At the RPBE level, the (001) surface of NbMoGe2Sb2 (Pmma) shows a H adsorption energy (RPBE) of -0.08 eV, a ΔE_ads(CH3) at the RPBE level of 0.88 eV and a ΔE(*H) − ΔE(*CH3) (GGA-RPBE) of -0.96 eV.
At the RPBE level, a (100)-oriented Cu11ZnGa4 surface (Cmm2, orthorhombic) (slab: large) (remark: relaxed again to a volume 8% larger than its try's) shows a H adsorption energy (RPBE) of -0.18 eV, a ΔE_ads(CH3) at the RPBE level of 1.22 eV and a ΔE(*H) − ΔE(*CH3) (GGA-RPBE) of -1.41 eV.